Calculated properties

Calculations on molybdenum at an interstitial site in wurtzite GaN in P6₃mc, No. 186 (charge +1, spin 1/2, about C3v symmetry, nucleus: Ga with 4 N at 1.93 to 1.96 Å, 3.85 Å from the atom with the most spin, mean of 3 alike) with r2SCAN on HSE06 geometries (remark: the isotropic part lacks core polarization; in a test radical the isotropic part was over 25% off the all-electron value) yield an A_iso(⁶⁹Ga) of 26.4 MHz and a b(⁶⁹Ga) (axial hf term, A∥ = a + 2b) of 1.19 MHz.
With DD-PBE0 on HSE06 geometries, we obtain for rhodium at the gallium position in InGaZnO₄ in P2/m, No. 10 (Ga and Zn ordered in rows, charge 0, spin 1, about Cs symmetry, nucleus: Ga with 5 O at 1.87 to 2.19 Å, 3.35 Å from the atom with the most spin, mean of 2 alike) (remark: the isotropic part lacks core polarization) an A_iso(⁶⁹Ga) of 20.8 MHz and a b(⁶⁹Ga) (axial hf term, A∥ = a + 2b) of 1.62 MHz.
With hybrid DFT (HSE06), we obtain for a gallium-site vacancy next to selenium at the arsenic position in cubic GaAs (charge -1, spin 1/2, about Cs symmetry, nucleus: Ga with 4 As at 2.46 to 2.50 Å, 2.47 Å from the atom with the most spin, mean of 2 alike) (remark: probably depends on the cell's size; the isotropic part lacks core polarization) an A_iso(⁶⁹Ga) of 23.7 MHz and a b(⁶⁹Ga) (axial hf term, A∥ = a + 2b) of 10.7 MHz.
Calculations on hafnium at the gallium position next to beryllium at the gallium position in monoclinic Ga₂O₃ (charge +1, spin 1/2, on the Ga site with 4 O at a mean 1.84 Å and the Ga site with 6 O at a mean 2.00 Å, about C1 symmetry, nucleus: Ga with 6 O at 1.91 to 2.11 Å, 2.11 Å from the atom with the most spin) with PBEsol on HSE06 geometries (remark: the isotropic part lacks core polarization) yield an A_iso(⁶⁹Ga) of -49.6 MHz and a b(⁶⁹Ga) (axial hf term, A∥ = a + 2b) of -0.91 MHz.